Calculated properties

compound & symmetry & system & theory & result \\
\hline
GaAlY4Ca2O2 & I4/mmm & - & DFT-PBEsol & bulk modulus K 80 GPa \\
rock salt NbC & - & Nb-site Bi (Bi_Nb), 1 in every 16 substituted & optB88-vdW & density of states within about 0.4 eV of the Fermi energy 0.341 states/eV per atom \\